Computed values

Ru6CoAg [P4/mmm], point defect Pd_Co, site fraction 1/4 by DFT (PBEsol) => DOS within ~0.4 eV of EF 1.303 states/eV per atom
CuBiSF2 (100) [Cmcm], 7.7 Å slab by hybrid DFT (HSE06) => CBM depth below vacuum 3.03 eV
Nb2MoZn (110) [P4/mmm], 9.2 Å slab by rev-vdW-DF2 => DOS within ~0.2 eV of EF 0.808 states/eV per atom
LaPd4Sn6 [I-42m] by hybrid DFT (HSE06) => calculated bandgap energy 0.00 eV
TaPt8 (001) [I4/mmm], 3.9 Å slab by DFT (r2SCAN) => DOS within ~0.2 eV of EF 0.892 states/eV per atom
Zr5Pb3As [P63/mcm], neutral Pb vacancy, 36-atom cell by DFT (r2SCAN) => DOS within ~0.4 eV of EF 0.600 states/eV per atom
Sr2Zn2Sb2O [P63/mmc] by B1WC => calculated largest eigenvalue gap in the neighborhood of the Fermi level 1.336 eV, calculated E_LUMO − E_HOMO 1.336 eV
RhCu5 (110) [P4/mmm], 3.7 Å slab by PET-OMat-S (machine-learned potential) => surface energy per unit area 1.73 J/m^2
Ga2Al4As5Sb [R3] by hybrid DFT (HSE06) => calculated largest eigenvalue gap in the neighborhood of the Fermi level 1.431 eV, calculated E_LUMO − E_HOMO 1.431 eV
4H-silicon carbide, point defect Nb_Si (site 1 of 2), site fraction 1/16 by r2SCAN+rVV10 => substitution energy E_sub 3.44 eV
FeSi2 [P4/mmm] by rMS-RPBEl => DOS within ~0.4 eV of EF 0.378 states/eV per atom
LaRhGa [P4/nmm], neutral La vacancy, 24-atom cell, from the pure elements by PET-OMAD-S (machine-learned potential) => energy of formation 2.53 eV
BaPdZnSb2 (110) [P4/nmm], 7.1 Å slab by PET-MAD-S 1.6 (machine-learned potential) => surface energy per unit area 0.64 J/m^2
NaNpCO5 [Pmn2_1] by r2SCAN0 => calculated E_LUMO − E_HOMO 5.599 eV, largest on-site spin moment 2.171 Bohr magnetons
ordered In0.5Ga0.5Te0.5S0.5 [Ima2] by SCAN (remark: doubtful: it includes the strain energy of another functional's geometry) => formation energy from the elements -0.44 eV per atom
ZrCu7Al5 [Cm], point defect Va_Cu^{×} (site 2 of 3), 26-site supercell, all Δμ = 0 relative to the elemental phases by optB88-vdW (remark: doubtful: it includes the strain energy of another functional's geometry) => energy of formation 1.20 eV
Sr2CoCuP2 (11-20) [P-6m2], 3.9 Å slab by hybrid DFT (HSE06) => largest on-site spin moment 1.828 Bohr magnetons
TiRu4Ge3 [I4/mmm] by DFT (r2SCAN) => cell volume per atom 13.7 Å³ per atom
Pd2In [Pnma] by DFT (PBEsol) => DOS within ~0.4 eV of EF 0.405 states/eV per atom
BaPt2Zn4, (100)-oriented slab, thickness ≈ 8 Å, indices referred to the ordered cell, Ga substituted for the outermost Zn by hybrid DFT (HSE06) => electron work function 3.85 eV
WMoSSe3 [Pmm2], P substituting for S, 1 in 8 by rVV10 (remark: doubtful) => total spin moment ms of the cell 0.250 Bohr magnetons, largest on-site spin moment 0.043 Bohr magnetons
Y6SiS5 [C2/m], point defect In_Y (site 1 of 2), site fraction 1/18 by DFT (r2SCAN) => DOS within ~0.4 eV of EF 0.331 states/eV per atom
Ni6InSb [P-6m2], neutral In-on-Ni antisite (site 1 of 2), 24-atom cell by DFT (PBEsol) => DOS within ~0.4 eV of EF 0.722 states/eV per atom
Al3NP2 [Imm2], O substituting for N, 1 in 9 by r2SCAN+D3(BJ) => substitution energy E_sub -1.68 eV
Hf3Zr2Ge3 [P6_3/mcm], point defect Ta_Zr, site fraction 1/8 by hybrid DFT (HSE06) => substitution energy E_sub 0.48 eV
Sc2Zr2O7 [C2/m] by DFT-LDA => calculated bandgap energy 4.29 eV
Fe4Pt3Ni [C2/m], Co substituting for Pt (next to 8 Fe, 2 Ni and 2 Pt), 16.7% Co by optPBE-vdW => DOS within ~0.4 eV of EF 0.921 states/eV per atom, spin polarization near the Fermi level -24.00 %, total spin moment ms of the cell 25.87 Bohr magnetons, largest on-site spin moment 2.754 Bohr magnetons
Ti4Pt3NiGe4 [P-4m2], point defect Sb_Ge (4-fold site), site fraction 1/16 by DFT (r2SCAN) => substitution energy E_sub 0.77 eV
Zr2Pt3S5Se5 [P3m1], point defect Va_Zr^{×} (next to 6 S), 45-atom simulation cell by r2SCAN+D3(BJ) => calculated largest eigenvalue gap in the neighborhood of the Fermi level 0.220 eV, calculated E_LUMO − E_HOMO 0.000 eV
Mg2In4Ga [P1], point defect Zn_In (site 8 of 8), site fraction 1/16 by DFT (r2SCAN) => a-axis lattice constant 6.420 Å, lattice parameter b 6.998 Å, c 7.827 Å, mean dopant–neighbour distance over the 12 closest atoms 3.102 Å, lattice volume change on a per-atom basis -1.720 %
TiCu2Al [Fm-3m], Ga substituting for Ti, 12.5% Ga by DFT (PBEsol) => DOS within ~0.4 eV of EF 0.420 states/eV per atom
ZrTeS2 [Pm] by rev-vdW-DF2 => DOS within ~0.4 eV of EF 0.166 states/eV per atom, mixing energy relative to ZrS3 and ZrTe3 in the P21/m structure 79.18 meV/atom